DFT results

## Mo deposition on an Mo(110) substrate by thermal ALD with sequential exposures to MoCl$_{5}$ and then (CH$_{3}$)$_{3}$CNH$_{2}$, doses: 10 Pa for 2 s then 100 Pa for 10 s, with 5 s purges
a mean-field microkinetic model on RPBE//rev-vdW-DF2 (worse than guessing on published processes) results
remark: this model missed its lab check; etching; that may be false, as this functional puts deposition too far uphill; etching may be this functional's error
net Mo loading per cycle at T = 400 °C: -0.32 atoms/nm²